DFT results

Calculations on ScHf4N4 (I4/m) with r²SCAN yield a rigidity modulus of 140 GPa and a modulus of elasticity of 347 GPa. Calculations on Ba5Ir6O18 (Im-3) with r²SCAN yield a ⟨σ_abs⟩/V over the 400–700 nm band for a small sphere in H₂O of 12.0 μm² per μm³. Calculations on Ga4SnSb2Se (I-42m) with evGW0 yield a computed band gap of 0.6 eV. With r²SCAN with the gap of HSE06, with independent particles, we obtain for HgBeSe2 (mercury beryllium selenide) (I-42d, tetragonal) a maximum principal index of refraction at λ = 1310 nm of 2.85. Calculations on RbSeO2F (P21/m, monoclinic) with HSE06 yield a computed band gap of 4.9 eV. Calculations on Pd5AlP (palladium aluminum phosphide) (P4/mmm, tetragonal) with r²SCAN yield an atomic volume of 15 Å^3/atom. With r²SCAN+rVV10, we obtain for AgCu2SbS4 (I-4) a B_0 of 73 GPa. With r²SCAN, we obtain for Y3ScO6 (yttrium scandium oxide) (R-3, rhombohedral) an ion-clamped dielectric constant (r²SCAN) of 3.86. Calculations on PtSbTe (P213, cubic) (compare: mixture) with LDA yield a LDA equilibrium volume of 22.90 Å^3/atom and an energy of formation ΔE_f (DFT-LDA) of -0.421 eV/atom. Calculations on Ca6ZrSe8 (Fm-3m) with HSE06 yield a computed smallest valence-to-conduction band separation at the same k-point of 2.54 eV and a computed band gap in the presence of spin-orbit coupling of 2.38 eV. With r²SCAN+U, we obtain for FeAlF5 (iron aluminum fluoride) (Immm, orthorhombic) a maximum atomic magnetic moment μ_max of 3.42 Bohr magnetons, a saturation magnetic polarisation J_s of 0.00 T and a FM stabilisation energy against the most favourable competing order of -1 meV per magnetic atom. Calculations on calcite-type aluminum orthoborate with r²SCAN0 (remark: without LO-TO splitting) yield a top zone-centre optical mode of 1304 cm^-1. With r²SCAN, we obtain for the (110) surface of Fe8Ga (I4/mmm) an E_surf of 2.2 J/m^2. With r²SCAN, we obtain for the (100) surface of Zr3NbC4 (Pm-3m) an E_surf of 1.6 J/m^2. Calculations on YZrN (yttrium zirconium nitride) (P-6m2, hexagonal) with r²SCAN yield an atomic volume of 18 Å^3/atom. With r²SCAN, harmonic, we obtain for ScNiH4 (scandium nickel hydride) (Cmc21, orthorhombic) a lowest Γ-point optical phonon frequency (r2SCAN, negative if imaginary) of 111 cm^-1, a highest q = 0 phonon frequency from the analytic part of the r2SCAN dynamical matrix of 1913 cm^-1, a minimum r2SCAN phonon frequency at cell-doubling zone-boundary points (negative if imaginary) of 73 cm^-1, a frequency of the most unstable phonon mode from r2SCAN (negative, or 0 if all modes are stable) of 0 cm^-1, a maximum phonon frequency (r2SCAN) of 1931 cm^-1 and a r²SCAN mean phonon frequency of 765 cm^-1. Calculations on the Lu-Cu-In compound Lu2Cu2In (P4/mbm, tetragonal) with Ziman's formula (on r²SCAN's electron-phonon coupling, with PBEsol's spin-orbit correction) yield a d ln ρ_e-ph/dT at room temperature (r2SCAN, SOC-corrected where applicable) of 0.346 % per K. Calculations on Sc6IrO12 (scandium iridium oxide) (R-3, rhombohedral) with Boltzmann equation in r²SCAN yield a proportion of κ_L due to wave-like phonon tunnelling at room temperature (Boltzmann equation, r2SCAN) of 11.63 % and an average relative linewidth ⟨Γ/ω⟩ at room temperature from the r2SCAN phonon Boltzmann equation of 2.25 %. With r²SCAN, we obtain for Cr4SiSe8 (F-43m, cubic) a formation energy from the elements of -0.7 eV/atom. Calculations on Ag2CdSnSeS3 (010) (Pc, monoclinic) with r²SCAN+rVV10 yield an E_surf of 0.4 J/m^2. Calculations on GaVSe2O8 (P21/c, monoclinic) with r²SCAN+U+rVV10 yield a formation energy from the elements of -1.5 eV/atom. With r²SCAN, we obtain for BaTe4O9 (100) (C2/c, monoclinic) an E_surf of 0.3 J/m^2. With r²SCAN, we obtain for Th5SiS4 (103) (Immm, orthorhombic) an electron work function of 2.7 eV. With r²SCAN, we obtain for the (061) face of Hf2CuGe4 (hafnium copper germanide) (Cmcm, orthorhombic) an E_surf of 1.4 J/m^2. Calculations on Ni3SeO6 (R3, rhombohedral) (temperature: 300, grain: 20) with HSE06 (remark: without scattering by spins) yield a largest eigenvalue of the κ_l tensor at room temperature (HSE06 + BTE) of 12.42 W/m·K, an isotopically pure mean κ_L at room temperature (HSE06, BTE) of 12.46 W/m·K, an a-axis lattice thermal conductivity at room temperature (BTE, HSE06) of 12.42 W/m·K, a b-axis lattice thermal conductivity at room temperature (HSE06, phonon BTE) of 12.42 W/m·K and a κ_L along c at room temperature (HSE06, phonon BTE) of 11.90 W/m·K. With r²SCAN, we obtain for Be2PN3 (Cmc21, orthorhombic) a formation energy from the elements of -1.2 eV/atom. With r²SCAN+U, at 300 K with vibrations, we obtain for FeCrTeO6 (P42nm, tetragonal) a r2SCAN+U volume at room temperature including vibrational effects of 10.72 Å^3/atom. With r²SCAN, we obtain for the Ba-Pt-In compound BaPtIn2 (Cmcm, orthorhombic) a B_0 of 51 GPa. Calculations on MAX-phase Ti2GeC with r²SCAN, intrinsic part, bands filled at 300 K (remark: two meshes differ by 31) yield a r²SCAN intrinsic SHC for a spin current polarized along its flow direction of 44 ħ/e S/cm. Calculations on SrMg2Ga2N4 (strontium magnesium gallium nitride) (Cm, monoclinic) with TASK yield an excess of the minimum direct energy gap over E_g (DFT, TASK functional) of 0.00 eV. With the Boltzmann equation for a metal (r²SCAN, scaled by Ziman's formula, with PBEsol's spin-orbit correction), we obtain for silver tin diselenide (R-3m, rhombohedral) a Ziman resistivity ρ_e-ph at T = 77 K (r²SCAN plus SOC correction, if any) of 7.12 uOhm cm. Calculations on Y2SiTe (I41/amd, tetragonal) (temperature: 300, grain: 50) with r²SCAN (remark: without scattering by electrons; metallic, and in good metals electrons carry most of the heat; the lattice part leaves out scattering by electrons, so may be too high) yield a maximum directional lattice thermal conductivity at room temperature from the Boltzmann transport equation with r2SCAN of 12.77 W/m·K, an average LTC at room temperature excluding isotope scattering, from r2SCAN Boltzmann transport calculations of 11.75 W/m·K, a r2SCAN phonon thermal conductivity in the a direction at room temperature from Boltzmann transport theory of 12.77 W/m·K, a b-axis κ_l at room temperature obtained by solving the BTE with the r²SCAN functional of 12.77 W/m·K and a κ_L along c at room temperature (r2SCAN-BTE) of 8.79 W/m·K.